Computed values

1. Sr0.108Ca0.892O [Fm-3m, No. 225], random solid solution: r2SCAN mixing enthalpy ΔH_mix 13.5 meV per atom, Ω (regular solution model) 0.280 eV per shared site, density 3.59 g cm⁻³, relative volume deviation from Vegard's law 0.2 %
2. Li4InAsO6 [C2, No. 5], In on the As site: r²SCAN with HSE06 band edges double acceptor level (−2/−1) above E_v 1.60 eV, double acceptor level (−2/−1) below E_c 3.29 eV
3. zircon-type HfSiO4 [I41/amd, No. 141], K(i) migration, singly positive: HSE06 E_mig along [0 0 1] 0.03 eV
4. corundum (Al2O3), C-for-Al substitution complexed with a Cl-for-O substitution: HSE06 (remark: C_Al–Cl_O(-2) can rearrange into a lower defect; C_Al–Cl_O(-2) has rearranged away from the named sites; C_Al–Cl_O can rearrange into a lower defect; the host may rearrange around C_Al(-3)) pairing energy for C(Al)^-3 + Cl(O)^+1 ⇌ (C(Al)–Cl(O))^-2 (isolated defects minus complex) 3.30 eV
5. Sc6As2S(310) surface [C2/m, No. 12], top layer As, then Sc: r2SCAN mean tensile surface stress (τ_11 + τ_22)/2 1.1 N/m
6. Hg2ZnTe3 [Cc, No. 9], Li-for-Zn substitution, in the growth limit that most favours this defect: r²SCAN+rVV10 with HSE06 band edges formation energy for E_F in the middle of the band gap 0.28 eV
7. Rh0.5Sb1.5Te3 [R-3m, No. 166], random solid solution: HSE06 computed energy band gap 0.30 eV
8. α-PbO2-type GeO2 [Pbcn, No. 60], C-for-O substitution: HSE06 (remark: further charges may be stable) donor level (0/+1) above E_v 2.17 eV, donor level (0/+1) below E_c 1.81 eV, acceptor level (−1/0) above E_v 3.23 eV, acceptor level (−1/0) below E_c 0.75 eV
9. DyRu0.25Co0.75Si [Pnma, No. 62], random solid solution: r2SCAN mixing enthalpy ΔH_mix 5.3 meV per atom, Ω (regular solution model) 0.084 eV per shared site, density 8.57 g cm⁻³, relative volume deviation from Vegard's law 0.0 %
10. Cd0.75Zn0.25Te [P63mc, No. 186], random solid solution: HSE06 bandgap calculated with spin–orbit coupling (SOC) 1.47 eV, computed band-gap bowing 0.30 eV
11. SrTiO3, Ga migration by the interstitial mechanism, tetragonal, charge +3: RPA+ on r²SCAN's orbitals (remark: this method missed its lab check) migration energy barrier for 3D percolation 0.36 eV
12. CuNiF4(010) surface [P21/c, No. 14], top layer 2 F, then CuNi, from the bulk band edges: r²SCAN+U electron affinity χ 6.13 eV
13. Cs(UO2)2(C2O4)2(OH)·H2O [P21/m]: r2SCAN volume 15.0 A^3/atom
14. C-type Sc2O3, Mg-for-Sc substitution complexed with a Si-for-Sc substitution: r2SCAN pairing energy for Mg(Sc)^-1 + Si(Sc)^+1 ⇌ (Mg(Sc)–Si(Sc))^0 (isolated defects minus complex) 0.24 eV, pairing energy for Mg(Sc)^-1 + Si(Sc)^-1 ⇌ (Mg(Sc)–Si(Sc))^-2 (isolated defects minus complex) -0.07 eV
15. Sc4In2O9 [P-3c1], N on O's site, site 6f at 0.31 0 0.25: r²SCAN with HSE06 band edges (remark: further charges may be stable) unpaired electron count at charge +3 0.00, unpaired electron count at charge +2 1, unpaired electron count at charge 0 1, unpaired electron count at charge -1 0.00
16. MgTiZn2(001) surface [P4/mmm, No. 123], top layer MgTi, then 2 Zn: r2SCAN work function Φ 3.53 eV
17. K3MnCrO8 [R3m, No. 160], F-for-O substitution, Wyck. 3a, frac. coords. 0 0 0.87: r²SCAN with HSE06 band edges (remark: further charges may be stable) unpaired electron count at charge +1 0.00, unpaired electron count at charge 0 1
18. P2Te2O9 [Cc, No. 9], O vacancy, Wyck. 4a, frac. coords. 0.07 0.09 0.17: DD-RSH-CAM transition level (0/+2) above E_v 4.02 eV, transition level (0/+2) below E_c 2.49 eV, acceptor level (−1/0) above E_v 4.81 eV, acceptor level (−1/0) below E_c 1.70 eV, double acceptor level (−2/−1) above E_v 5.00 eV, double acceptor level (−2/−1) below E_c 1.51 eV
19. Ta2O3(SeO4)2 [R-3m, No. 166]: r²SCAN+rVV10 monolayer thickness between outermost atomic centers 9.07 Å, strain ε of the layer when freed from the bulk 0.0 %, stacking period per layer in the parent crystal 8.30 Å, minimum interlayer atom–atom distance 3.10 Å
20. Y2ZnS4 [Pnma], S vacancy, site 8d at 0.17 0.52 0.25: r²SCAN with HSE06 band edges (remark: further charges may be stable) zero-phonon energy for hole capture at a centre of charge 0 1.90 eV, relaxation energy for hole capture in charge state 0 1.08 eV, average phonon energy for hole capture in charge state 0 21 meV, lower bound on the Huang–Rhys factor S for hole capture in charge state 0 51.0, classical activation barrier to radiationless hole capture at a centre of charge 0 0.16 eV, photoluminescence peak energy for radiative recombination of a valence-band hole with the defect in charge state 0 0.82 eV
21. Bi2MgO4 [C2/m], O vacancy, site 4i at 0.38 0 0.55, in the growth that favours it most: r²SCAN with HSE06 band edges (remark: further charges may be stable) formation energy for E_F in the middle of the band gap 0.10 eV
22. CuTe [Pmmn, No. 59]: r²SCAN+rVV10 stacking period per layer in the parent crystal 7.06 Å, minimum interlayer atom–atom distance 4.14 Å
23. zincblende InP, N(i) migration, net charge 0, unpaired electrons: 1: r2SCAN (remark: In r2SCAN, at the highest saddle, a mostly filled level lies 0.20 eV above the host's conduction edge, so with that method's gap the defect may not hold this charge there) migration energy barrier for 3D percolation 1.39 eV
24. Sr2Bi2Ti2OF2 [I4/mmm]: r2SCAN volume 20.4 A^3/atom
25. CaYCuTeSe2 [Cmcm, No. 63], Mg-for-Y substitution: r²SCAN+rVV10 with HSE06 band edges acceptor level (−1/0) above E_v 0.03 eV, acceptor level (−1/0) below E_c 1.44 eV
26. ZB GaAs, Te-for-As substitution complexed with a Ga vacancy: r2SCAN lowest total energy found for defects 4.7 Å apart minus that of the nearest pair in the -2 charge state 0.64 eV
27. Ta2RuPtSn2 [I-42d], Ta vacancy: r²SCAN with HSE06 band edges unpaired electron count at charge +1 0.00, unpaired electron count at charge 0 1, unpaired electron count at charge -1 0.00, unpaired electron count at charge -2 1
28. NaP15 [P-1, No. 2], P vacancy, Wyckoff 2i, at 0.11 0.91 0.35 in direct coordinates: r²SCAN+rVV10 with HSE06 band edges (remark: further charges may be stable) zero-phonon energy for hole capture at a centre of charge 0 1.28 eV, relaxation energy for hole capture in charge state 0 0.83 eV, average phonon energy for hole capture in charge state 0 19 meV, lower bound on the Huang–Rhys factor S for hole capture in charge state 0 43.7, classical activation barrier to radiationless hole capture at a centre of charge 0 0.06 eV
29. Ba2SrWO6 [C2/m, No. 12], K-for-Ba substitution: r²SCAN with HSE06 band edges photoluminescence linewidth at 300 K for recombination of a conduction-band electron with the defect in charge state 0 0.74 eV
30. Ge(TeO3)2 [P21/c, No. 14], Te vacancy: r²SCAN with HSE06 band edges unpaired electron count at charge +1 1, unpaired electron count at charge 0 2, unpaired electron count at charge -1 1, unpaired electron count at charge -2 0.00, unpaired electron count at charge -3 1, unpaired electron count at charge -4 0.00
31. TlPt2Se3 [P-3m1, No. 164], As-for-Se substitution: r²SCAN with HSE06 band edges ZPL (e⁻ capture at q = 0) 0.76 eV, relaxation energy for electron capture in charge state 0 0.10 eV, average phonon energy ⟨ħω⟩ for electron trapping at a defect of charge 0 20 meV, lower limit of the Huang-Rhys parameter for electron capture at q = 0 5.1, classical electron capture barrier for charge state 0 1.10 eV, vertical emission energy for radiative electron capture by the 0 state 0.66 eV
32. willemite (Zn2SiO4), neutral Zn vacancy, Wyckoff position 18f (0.02, 0.21, 0.42), in the Zn-rich limit: r2SCAN formation enthalpy 7.22 eV